## clean NiAl(110) slab, F atom (in F5W; bonded to W, and to Al of the surface; F-W 2.07 Å, F-surface Al 1.87 Å; one of 2 alike) of reacted WF6 (split into F5W (on Al and Ni) and F (on Al)), areal coverage of 1.08 per square nanometer
PBEsol ΔSCF on r2SCAN+rVV10 geometries results
remark: its lab check passed, but had no case like this; other products may be lower
binding energy E_b of the fluorine 1s level with respect to the Fermi energy after calibration to one experimental line: 685.37 eV

## clean W(110), F atom (bonded to C, and to W of the surface) of intact adsorbed hexafluoroacetylacetone (enol), areal coverage of 0.88 per square nanometer
RPBE ΔSCF on r2SCAN+rVV10 geometries results
remark: its lab check passed, but had no case like this
binding energy E_b of the fluorine 1s level with respect to the Fermi energy after calibration to one experimental line: 687.20 eV

## TiN(001)/monoclinic HfO2(010)/TiN(001) capacitor with excess oxygen (3.7 atoms/nm²), added F atom (bonded to 2 Hf at 2.20 to 2.32 Å and 1 Ti at 2.21 Å; 2.0 Å into the monoclinic HfO2(010) from the electrode's outer plane) at F on O's site (2.0 Å into the monoclinic HfO2(010) from the electrode's outer plane) in a stack
LAK ΔSCF on r2SCAN geometries results
remark: atoms' shifts narrowly missed their lab check; one small model of the interface; the oxide's binding energies are probably too high
binding energy of the fluorine 1s core level from the Fermi energy, calibrated using one experimental line: 686.51 eV

## bare m-HfO2(001) surface, F atom (in F5W; bonded to W, and to 2 Hf of the surface) of reacted WF6 (split into F5OW (with O from the slab, on Hf) and F (on Hf)), areal coverage of 0.95 per square nanometer
r2SCAN ΔSCF on r2SCAN+rVV10 geometries results
remark: its lab check passed, but had no case like this; the surface is metastable, as it has a lower form; other products may be lower
binding energy E_b of the fluorine 1s level with respect to the vacuum level of the surface without adsorbates (calibrated to one measured line): 692.48 eV